Crystal	Space group	Case	Functional	Calculated smallest valence-to-conduction band gap at the same k-point [eV]
Ag3PO4 (silver phosphate)	C2/c	(010) plane strained biaxially by +1%	PBE	0.873
GeSi2	C2/m	(001) plane strained biaxially by -1.5%	GFN1-xTB (tight binding)	0.862